DFT results

## monoclinic HfVS4 (#10)
DFT (LDA) results
electronic density of states near the Fermi level (within about 0.2 eV): 0.590 states/eV per atom
spin polarization near E_F: 51.31 %
highest spin moment of any atom: 0.771 Bohr magnetons